Computed values

Within r²SCAN, tetragonal TaPd6Zn (P4/mmm) is found to have a density of 12.34 g cm⁻³, a formation energy ΔE_cp relative to the most competing phases of -34 meV atom⁻¹, a cohesive energy of 4.74 eV/atom and a N(E_F) of 0.35 per eV per atom.
orthorhombic AuIn (011) (Pnma) was studied in RPBE, where its surface formation energy equals 0.4 J/m2.
Within r²SCAN, rhombohedral Y4AlSe2 (R-3m) (remark: the magnetic order is undecided) is found to have a largest local moment of 0.24 μB, a magnetization of 0.00 T, an abs((N_↑ − N_↓)/(N_↑ + N_↓)) at E_F of 0.00 % and an energy by which FM order is favored over the best competing order of 0.0 meV per magnetic atom.
orthorhombic RbMnGaF6 (Pnma) was studied in r²SCAN, where its enthalpy of formation equals -3.0 eV/atom.
SrBiSbO6 (P312) was studied in an optimally tuned hybrid with spin-orbit coupling, where its computed band-gap energy equals 4.1 eV.
Within r2SCAN+rVV10, tetragonal BaGa2I6 (112) (P42/m) is found to have a surface formation energy of 0.2 J/m2.
Within r2SCAN, Reuss's bound at 300 K, scheelite strontium tungsten oxide (I41/a) is found to have a B_R (300 K, r2SCAN) of 68.7 GPa. When it is measured, the bulk modulus is 64 GPa.
Within r²SCAN, V6PdGe (Pm-3) is found to have a cell volume per atom of 14 A^3/atom.